Computed values

NaTlF2 (R-3m), Mn-on-Na substitution, 1 in 7 | PBEsol+U (remark: doubtful: the moment doesn't fit the electron count, so bands are partly filled on this k-mesh) | calculated width of the largest electronic gap close to EF 1.435 eV | calculated HOMO-LUMO gap 0.000 eV
GaInN2 (Cm), (010) surface plane, 6.7 Å film | RPBE | electron affinity (EA) 4.4 eV